Cl4F2Li3Sc (space group No. 139); DFT (r2SCAN); formation energy per atom: -2.6 eV atom⁻¹
CdP2Ru (space group No. 160); DFT (PBEsol); formation energy per atom: 0.1 eV atom⁻¹
As2Pd3Se2 (space group No. 12); MACE-MPA-0 (machine-learned potential); formation energy per atom: -0.2 eV atom⁻¹
S5Se3Sn4 (space group No. 6), Pm order with 46% unlike pairs; PBE+D3(BJ); formation energy per atom: -0.5 eV atom⁻¹
MgZn2Sn3O6 (space group P4mm); vdW-DF-cx (remark: doubtful: it includes the strain energy of another functional's geometry); formation energy per atom: -1.6 eV atom⁻¹
Ge5Si3Sn2 (space group No. 119); PET-MAD-S 1.6 (machine-learned potential); formation energy per atom: 0.1 eV atom⁻¹
Fe4P (space group No. 221); PET-OMat-S (machine-learned potential); formation energy per atom: 0.4 eV atom⁻¹
SSeZr (space group No. 24); DFT (LDA) (remark: doubtful: it relaxed to a cell whose proportions differ from the given one's by over 8%); formation energy per atom: -1.2 eV atom⁻¹
Pb3HfTi2O9 (space group Cmmm); DFT (r2SCAN) (remark: doubtful: it includes the strain energy of another functional's geometry); formation energy per atom: -2.7 eV atom⁻¹
Ni3RuSi8 (space group No. 65); DFT (r2SCAN) (remark: doubtful: it includes the strain energy of another functional's geometry); formation energy per atom: -0.4 eV atom⁻¹
PdCoOSe (space group R3m); DFT (r2SCAN) (remark: doubtful: it includes the strain energy of another functional's geometry); formation energy per atom: -0.4 eV atom⁻¹
As2O3 (space group No. 56); SCAN (remark: doubtful: it includes the strain energy of another functional's geometry); formation energy per atom: -1.3 eV atom⁻¹ [experiment: As2O3 (phase not stated): formation enthalpy -1.362 eV/atom (298 K)]
NbS8Sn3 (space group No. 187); DFT (PBE) (remark: doubtful: it includes the strain energy of another functional's geometry); formation energy per atom: -0.3 eV atom⁻¹
Al6NbW (space group No. 12); PET-OMat-S (machine-learned potential); formation energy per atom: -0.3 eV atom⁻¹
Y3Sc5N8 (space group Cmm2); DFT (LDA); formation energy per atom: -2.2 eV atom⁻¹
Ge5SSe2Te2 (space group Imm2); rev-vdW-DF2 (remark: doubtful: it includes the strain energy of another functional's geometry); formation energy per atom: -0.2 eV atom⁻¹